monoclinic Rb₂Li₂Cd₂Se₃S (space group #5) by DFT-r2SCAN => average ε∞ 4.469, static refractive index n(0) averaged over directions 2.114
α-PbO2-type SnO₂ (space group #60), +0.8% biaxial strain in the (001) plane by DFT-PBEsol (remark: doubtful) => average ε∞ 4.894, static refractive index n(0) averaged over directions 2.212; vs experimental value: unstrained SnO2 (P42/mnm): electronic permittivity = 4.1 (approximate value); unstrained SnO2 (tetragonal, P42/mnm): refractive index = 1.997 (293 K)
tetragonal Ga₂AlNP₂ (space group #119) by DFT-PBEsol (remark: doubtful) => average ε∞ 10.08, average κL at room temperature 23.67 W/m·K, κL perpendicular to c at room temperature 26.21 W/m·K, average lattice thermal conductivity of the isotopically pure crystal at room temperature 24.11 W/m·K, static refractive index n(0) averaged over directions 3.176
Mg4TeS3 (space group P-43m) by DFT-PBEsol => average ε∞ 4.578, average κL at room temperature 10.50 W/m·K, average lattice thermal conductivity of the isotopically pure crystal at room temperature 10.94 W/m·K, static refractive index n(0) averaged over directions 2.140, ne − no 0.000
rhombohedral Ti₂Pd₂GeSi (space group #160), +2.4% biaxial strain in the (0001) plane by DFT-r2SCAN (remark: doubtful) => average ε∞ 20.26, static refractive index n(0) averaged over directions 4.501
Na2AcYTe4 (space group P2/m) by DFT-PBEsol => average ε∞ 7.295, static refractive index n(0) averaged over directions 2.701
monoclinic CsH₂As (space group #5) by DFT (LDA) => average ε∞ 4.235, static refractive index n(0) averaged over directions 2.058, lowest zone-center optical phonon frequency (negative if imaginary) 61.23 cm^-1
KAgPtF6 (space group P312) by DFT-r2SCAN => average ε∞ 2.346, static refractive index n(0) averaged over directions 1.532, ne − no -0.137
SrBi2O6 (space group P-31m) by PBEsol+D3(BJ) => average ε∞ 4.305, static refractive index n(0) averaged over directions 2.075, ne − no -0.316
trigonal Sr₂CaS₃ (space group #164) by DFT-r2SCAN => average ε∞ 4.383, static refractive index n(0) averaged over directions 2.094, ne − no 0.002
Ba2SnF8 (space group C2/m) by DFT-r2SCAN => average ε∞ 2.138, static refractive index n(0) averaged over directions 1.462
monoclinic KAgB₂O₄ (space group #8) by DFT-PBEsol => average ε∞ 2.686, static refractive index n(0) averaged over directions 1.639
NaLiClI (space group Cc) by r2SCAN+D3(BJ) => average ε∞ 2.590, static refractive index n(0) averaged over directions 1.609
monoclinic Au₂Ga₂SeS₃ (space group #8) by DFT-r2SCAN => average ε∞ 6.342, static refractive index n(0) averaged over directions 2.518
cubic BaSiF₆ (space group #225) by N12 => average ε∞ 1.744, static refractive index n(0) averaged over directions 1.321, ne − no 0.000
orthorhombic Na₂MgCl₄ (space group #65) by DFT-PBEsol => average ε∞ 2.516, static refractive index n(0) averaged over directions 1.586; vs experimental value: Na2MgCl4 (Pbam): refractive index = 1.579 (at 589 nm, least principal value)
BaYSe2F (space group P4/mmm), -3% biaxial strain in the (001) plane by DFT (LDA) => average ε∞ 6.004, static refractive index n(0) averaged over directions 2.450, ne − no -0.423
rhombohedral InGaY₂N₄ (space group #160), +2.4% uniaxial strain along [11-20] by DFT-PBEsol (remark: doubtful) => average ε∞ 7.827, static refractive index n(0) averaged over directions 2.798
Ca2SnSeS2 (space group C2) by DFT-r2SCAN => average ε∞ 8.412, static refractive index n(0) averaged over directions 2.900
trigonal MgZn₅S₃Se₃ (space group #156) by DFT (LDA) => average ε∞ 6.346, static refractive index n(0) averaged over directions 2.519, ne − no -0.028
Tl2HfZrS4Cl2 (space group Pm) by DFT-PBEsol (remark: doubtful) => average ε∞ 7.378, static refractive index n(0) averaged over directions 2.716
Ir2As2TeSe (space group P21) by DFT (LDA) => average ε∞ 19.15, static refractive index n(0) averaged over directions 4.377
Cs4HFBr2 (space group P2/m) by DFT-r2SCAN => average ε∞ 2.562, static refractive index n(0) averaged over directions 1.601
orthorhombic In₂O₃ (space group #60), -0.75% uniaxial strain along [010] by DFT-PBEsol (remark: doubtful) => average ε∞ 5.410, static refractive index n(0) averaged over directions 2.326; vs experimental value: unstrained In2O3 (Ia-3): electronic permittivity = 4.5, refractive index = 2.043 (single crystal, at 800 nm)